Computed values

Task: estimate the PBEsol ΔSCF on r2SCAN+rVV10 geometries result for a surface O atom (bonded to Mo of the adsorbate; 4.5 Å above the adsorbate-free surface's top heavy atom) beside reacted MoF6 (split into F5MoO (with O from the slab, on Zn) and F (on Zn)) on bare wurtzite ZnO(10-10) (coverage 0.75 per nm²) (remark: its lab check passed, but had no case like this; other products may be lower; less sure, as electrons probably drifted into a level that the hole pulls down).
Answer: EB(O 1s) (adsorbate-free surface E_vac = 0, calibrated to one experimental line) 537.15 eV and binding energy offset of the oxygen 1s photoemission peak from the substrate's own peak 1.54 eV